{"formula": "breyite (calcium metasilicate)", "case": "H interstitial defect (H_i), at the defect's most favorable μ limit", "xc": "r2SCAN with HSE06 band edges", "energy of formation for net charge +1 with the electron chemical potential at the VBM [eV]": -2.05, "energy of formation for net charge 0 with the electron chemical potential at the VBM [eV]": 3.21, "energy of formation for net charge -1 with the electron chemical potential at the VBM [eV]": 6.57}
{"formula": "ordered Ta0.5Nb0.5C(10-11) slab", "sg": "R-3m, no. 166", "case": "outermost layer half a plane of Nb, subsurface C", "xc": "r2SCAN meta-GGA", "direction-averaged surface stress (tensile positive) [N/m]": 0.7}
{"formula": "tetragonal YNbO4", "sg": "I41/a", "case": "Nb on Y's site", "xc": "r2SCAN with HSE06 band edges", "remark": "further charges may be stable", "300 K emission peak width (FWHM) for capture of a VBM hole by the +1 charge state [eV]": 0.63}
{"formula": "RuGaSbO6(100) slab", "sg": "P4_2nm, no. 102", "case": "outermost layer O (out of 3 O), subsurface 2 O (out of 3 O) and GaRuSb, from the bulk band edges", "xc": "r2SCAN meta-GGA", "ionization potential [eV]": 6.1}